First-principles data

At the r2SCAN+rVV10 level, non-crystalline Ba8.8O60.9Bi17.1Si13.2 (remark: a learned potential made the glass) shows a Cahill-Pohl minimum thermal conductivity at 300 K of 0.56 W/(m K), a Cahill-Pohl minimum thermal conductivity at high temperature of 0.58 W/(m K), a longitudinal speed of sound of 3.35 km/s and a transverse speed of sound of 1.76 km/s.
At the r2SCAN+rVV10 level, non-crystalline indium-arsenic-tellurium (12 at.% In, 38 at.% As and 50 at.% Te) (remark: a learned potential made the glass; its conductivities tend to be high) shows a Cahill-Pohl minimum thermal conductivity at 300 K of 0.26 W/(m K), a Cahill-Pohl minimum thermal conductivity at high temperature of 0.27 W/(m K), a longitudinal speed of sound of 2.36 km/s and a transverse speed of sound of 1.27 km/s.
According to r2SCAN+rVV10, amorphous Al53Hf36Si11 oxide (remark: a learned potential made the glass) has a Cahill-Pohl minimum thermal conductivity at 300 K of 1.1 W/(m K), a Cahill-Pohl minimum thermal conductivity at high temperature of 1.3 W/(m K), a longitudinal speed of sound of 5.76 km/s and a transverse speed of sound of 3.11 km/s.
At the r2SCAN+rVV10 level, non-crystalline Hf11.2Al10.9Si7.6Y6.5O63.8 (remark: a learned potential made the glass) shows a Cahill-Pohl minimum thermal conductivity at 300 K of 0.99 W/(m K), a Cahill-Pohl minimum thermal conductivity at high temperature of 1.1 W/(m K), a longitudinal speed of sound of 5.26 km/s and a transverse speed of sound of 2.78 km/s.
According to r2SCAN+rVV10, non-crystalline Si0.857C0.143:H (30 at.% H, ρ = 1.992 g/cm³) (remark: a learned potential made the glass; the alloy has partly unmixed) has a Cahill-Pohl minimum thermal conductivity at 300 K of 1.1 W/(m K), a Cahill-Pohl minimum thermal conductivity at high temperature of 1.3 W/(m K), a longitudinal speed of sound of 6.81 km/s and a transverse speed of sound of 3.94 km/s.
At the r2SCAN+rVV10 level, non-crystalline Si27.3Zr9.1Ba5O19.9N38.7 (remark: a learned potential made the glass) shows a Cahill-Pohl minimum thermal conductivity at 300 K of 1.2 W/(m K), a Cahill-Pohl minimum thermal conductivity at high temperature of 1.4 W/(m K), a longitudinal speed of sound of 6.62 km/s and a transverse speed of sound of 3.66 km/s.
According to r2SCAN+rVV10, non-crystalline La22.6Ti14.5O62.9 (remark: a learned potential made the glass) has a Cahill-Pohl minimum thermal conductivity at 300 K of 0.85 W/(m K), a Cahill-Pohl minimum thermal conductivity at high temperature of 0.94 W/(m K), a longitudinal speed of sound of 4.98 km/s and a transverse speed of sound of 2.52 km/s.
At the r2SCAN+rVV10 level, non-crystalline germanium-tellurium-selenium (32 at.% Ge, 29 at.% Te and 39 at.% Se) (remark: a learned potential made the glass; its conductivities tend to be high) shows a Cahill-Pohl minimum thermal conductivity at 300 K of 0.26 W/(m K), a Cahill-Pohl minimum thermal conductivity at high temperature of 0.26 W/(m K), a longitudinal speed of sound of 2.24 km/s and a transverse speed of sound of 1.23 km/s.
According to r2SCAN+rVV10, non-crystalline Ta18.5Ti8.5Hf3.3O69.7 (remark: a learned potential made the glass) has a Cahill-Pohl minimum thermal conductivity at 300 K of 0.82 W/(m K), a Cahill-Pohl minimum thermal conductivity at high temperature of 0.89 W/(m K), a longitudinal speed of sound of 4.28 km/s and a transverse speed of sound of 2.32 km/s.
According to r2SCAN+rVV10, non-crystalline Sn23.4W5.3Zn4.3O67 (remark: a learned potential made the glass) has a Cahill-Pohl minimum thermal conductivity at 300 K of 0.89 W/(m K), a Cahill-Pohl minimum thermal conductivity at high temperature of 0.98 W/(m K), a longitudinal speed of sound of 4.70 km/s and a transverse speed of sound of 2.50 km/s.
At the r2SCAN+rVV10 level, amorphous aluminum silicon phosphorus oxide (Al0.55Si0.26P0.19O1.82) (remark: a learned potential made the glass) shows a Cahill-Pohl minimum thermal conductivity at 300 K of 1.2 W/(m K), a Cahill-Pohl minimum thermal conductivity at high temperature of 1.4 W/(m K), a longitudinal speed of sound of 6.50 km/s and a transverse speed of sound of 3.76 km/s.
According to r2SCAN+rVV10, non-crystalline La18Nb6.8Hf6.1Bi5O64 (remark: a learned potential made the glass) has a Cahill-Pohl minimum thermal conductivity at 300 K of 0.71 W/(m K), a Cahill-Pohl minimum thermal conductivity at high temperature of 0.77 W/(m K), a longitudinal speed of sound of 4.18 km/s and a transverse speed of sound of 2.17 km/s.
According to r2SCAN+rVV10, non-crystalline Ga27.2Zn16O56.8 (remark: a learned potential made the glass) has a Cahill-Pohl minimum thermal conductivity at 300 K of 0.99 W/(m K), a Cahill-Pohl minimum thermal conductivity at high temperature of 1.1 W/(m K), a longitudinal speed of sound of 5.23 km/s and a transverse speed of sound of 2.71 km/s.
At the r2SCAN+rVV10 level, non-crystalline Sc10.5Ti9.8Zr9.1La6.9O63.8 (remark: a learned potential made the glass) shows a Cahill-Pohl minimum thermal conductivity at 300 K of 1.0 W/(m K), a Cahill-Pohl minimum thermal conductivity at high temperature of 1.2 W/(m K), a longitudinal speed of sound of 5.81 km/s and a transverse speed of sound of 2.95 km/s.
According to r2SCAN+rVV10, non-crystalline In16.2Sn12Al9.4O62.4 (remark: a learned potential made the glass) has a Cahill-Pohl minimum thermal conductivity at 300 K of 1.0 W/(m K), a Cahill-Pohl minimum thermal conductivity at high temperature of 1.1 W/(m K), a longitudinal speed of sound of 5.38 km/s and a transverse speed of sound of 2.79 km/s.
At the r2SCAN+rVV10 level, non-crystalline Hf17.3Si10La7.3O65.5 (remark: a learned potential made the glass) shows a Cahill-Pohl minimum thermal conductivity at 300 K of 0.87 W/(m K), a Cahill-Pohl minimum thermal conductivity at high temperature of 0.96 W/(m K), a longitudinal speed of sound of 4.69 km/s and a transverse speed of sound of 2.51 km/s.
At the r2SCAN+rVV10 level, non-crystalline Al20.6Sr13.2Ti7.4O58.8 (remark: a learned potential made the glass) shows a Cahill-Pohl minimum thermal conductivity at 300 K of 0.95 W/(m K), a Cahill-Pohl minimum thermal conductivity at high temperature of 1.1 W/(m K), a longitudinal speed of sound of 5.38 km/s and a transverse speed of sound of 2.86 km/s.
At the r2SCAN+rVV10 level, non-crystalline germanium-tellurium (44 at.% Ge and 56 at.% Te) (remark: a learned potential made the glass; its conductivities tend to be high) shows a Cahill-Pohl minimum thermal conductivity at 300 K of 0.29 W/(m K), a Cahill-Pohl minimum thermal conductivity at high temperature of 0.29 W/(m K), a longitudinal speed of sound of 2.47 km/s and a transverse speed of sound of 1.38 km/s.
At the r2SCAN+rVV10 level, non-crystalline La20.1Ta13Ba2.1O64.8 (remark: a learned potential made the glass) shows a Cahill-Pohl minimum thermal conductivity at 300 K of 0.70 W/(m K), a Cahill-Pohl minimum thermal conductivity at high temperature of 0.75 W/(m K), a longitudinal speed of sound of 4.09 km/s and a transverse speed of sound of 2.09 km/s.
At the r2SCAN+rVV10 level, non-crystalline Sn23.3Si10O66.7 (remark: a learned potential made the glass) shows a Cahill-Pohl minimum thermal conductivity at 300 K of 0.94 W/(m K), a Cahill-Pohl minimum thermal conductivity at high temperature of 1.0 W/(m K), a longitudinal speed of sound of 5.02 km/s and a transverse speed of sound of 2.69 km/s.
According to r2SCAN+rVV10, non-crystalline La19.8Zr19.8O42.2N18.1 (remark: a learned potential made the glass) has a Cahill-Pohl minimum thermal conductivity at 300 K of 0.81 W/(m K), a Cahill-Pohl minimum thermal conductivity at high temperature of 0.89 W/(m K), a longitudinal speed of sound of 4.95 km/s and a transverse speed of sound of 2.54 km/s.
At the r2SCAN+rVV10 level, non-crystalline Hf15.1Zr13.7Y5.5O65.8 (remark: a learned potential made the glass) shows a Cahill-Pohl minimum thermal conductivity at 300 K of 0.99 W/(m K), a Cahill-Pohl minimum thermal conductivity at high temperature of 1.1 W/(m K), a longitudinal speed of sound of 5.36 km/s and a transverse speed of sound of 2.78 km/s.
According to r2SCAN+rVV10, non-crystalline germanium-tellurium-selenium (31 at.% Ge, 6 at.% Te and 63 at.% Se) (remark: a learned potential made the glass; its conductivities tend to be high) has a Cahill-Pohl minimum thermal conductivity at 300 K of 0.25 W/(m K), a Cahill-Pohl minimum thermal conductivity at high temperature of 0.25 W/(m K), a longitudinal speed of sound of 2.15 km/s and a transverse speed of sound of 1.18 km/s.
According to r2SCAN+rVV10, non-crystalline germanium-arsenic-selenium (44 at.% Ge, 24 at.% As and 32 at.% Se) (remark: a learned potential made the glass; its conductivities tend to be high) has a Cahill-Pohl minimum thermal conductivity at 300 K of 0.41 W/(m K), a Cahill-Pohl minimum thermal conductivity at high temperature of 0.43 W/(m K), a longitudinal speed of sound of 3.13 km/s and a transverse speed of sound of 1.77 km/s.